DFT results

compound; symmetry; functional; remark; result
Ni2CuAl2; R3m; EAM (force field); doubtful: it relaxed to a cell whose proportions differ from the given one's by over 8%; wavenumber of the lowest-lying optical phonon at the Brillouin zone centre (negative if imaginary) 48.37 cm-1
CaNi2Ga2; I4/mmm; DFT (PBEsol); -; wavenumber of the lowest-lying optical phonon at the Brillouin zone centre (negative if imaginary) 118.1 cm-1
SrCaNF; R3m; DFT (PBEsol); -; wavenumber of the lowest-lying optical phonon at the Brillouin zone centre (negative if imaginary) 120.0 cm-1
Sn2Te2Se; R-3m; rVV10; -; wavenumber of the lowest-lying optical phonon at the Brillouin zone centre (negative if imaginary) 39.47 cm-1
Ba3Zn2Ge4; C2/m; PET-OMat-S (machine-learned potential); -; wavenumber of the lowest-lying optical phonon at the Brillouin zone centre (negative if imaginary) 46.38 cm-1
SrCu2Se2; P-3m1; MACE-MPA-0 (machine-learned potential); -; wavenumber of the lowest-lying optical phonon at the Brillouin zone centre (negative if imaginary) 47.28 cm-1
GdCu2Ge2; I4/mmm; DFT (PBEsol); -; wavenumber of the lowest-lying optical phonon at the Brillouin zone centre (negative if imaginary) 61.81 cm-1
HfPdCuGa; F-43m; DFT (PBEsol); -; wavenumber of the lowest-lying optical phonon at the Brillouin zone centre (negative if imaginary) 117.3 cm-1
Sr3PbTe4; P4/mmm; DFT (PBEsol); -; "wavenumber of the lowest-lying optical phonon at the Brillouin zone centre (negative if imaginary) 22.82 cm-1; average high-frequency dielectric constant 9.716; n_avg (long-wavelength limit, mean over directions) 3.117"
RbAuS2; Cmcm; DFT (PBEsol); -; "wavenumber of the lowest-lying optical phonon at the Brillouin zone centre (negative if imaginary) 17.47 cm-1; average high-frequency dielectric constant 4.609; n_avg (long-wavelength limit, mean over directions) 2.147"
CuPtSb; Cmce; DFT (PBEsol); -; wavenumber of the lowest-lying optical phonon at the Brillouin zone centre (negative if imaginary) 60.67 cm-1
YTaN2O; Pmc21; DFT (PBEsol); -; wavenumber of the lowest-lying optical phonon at the Brillouin zone centre (negative if imaginary) 83.05 cm-1
AgSn2Se3; Immm; PET-OMat-S (machine-learned potential); -; wavenumber of the lowest-lying optical phonon at the Brillouin zone centre (negative if imaginary) 37.37 cm-1
CuAu2Te4; C2/m; PET-OMAD-S (machine-learned potential); -; wavenumber of the lowest-lying optical phonon at the Brillouin zone centre (negative if imaginary) 38.70 cm-1
Nb3WMo6; P21/m; PET-OMAD-S (machine-learned potential); -; wavenumber of the lowest-lying optical phonon at the Brillouin zone centre (negative if imaginary) 105.4 cm-1
Zr3Ir2PdAl3; P-62m; DFT (PBEsol); -; wavenumber of the lowest-lying optical phonon at the Brillouin zone centre (negative if imaginary) 110.9 cm-1
Co5Al; P-62m; DFT (PBEsol); -; wavenumber of the lowest-lying optical phonon at the Brillouin zone centre (negative if imaginary) 147.8 cm-1
BaPt2Zn4; P42/mnm; DFT (PBEsol); -; wavenumber of the lowest-lying optical phonon at the Brillouin zone centre (negative if imaginary) 53.69 cm-1
CaIr4Si2; P42/mnm; DFT (PBEsol); -; wavenumber of the lowest-lying optical phonon at the Brillouin zone centre (negative if imaginary) 71.18 cm-1
Ag4Zn2Ga5; C2/m; PET-OMAD-S (machine-learned potential); -; wavenumber of the lowest-lying optical phonon at the Brillouin zone centre (negative if imaginary) 41.99 cm-1
Nb2WCN2; P-6m2; DFT (PBEsol); -; wavenumber of the lowest-lying optical phonon at the Brillouin zone centre (negative if imaginary) 136.4 cm-1
Ba8La; I4/mmm; MACE-MPA-0 (machine-learned potential); -; wavenumber of the lowest-lying optical phonon at the Brillouin zone centre (negative if imaginary) 34.51 cm-1
Pt5NiCu6; Immm; EAM (force field); -; wavenumber of the lowest-lying optical phonon at the Brillouin zone centre (negative if imaginary) 67.78 cm-1
MgCuInTe3; Cm; DFT (PBEsol); -; wavenumber of the lowest-lying optical phonon at the Brillouin zone centre (negative if imaginary) 40.73 cm-1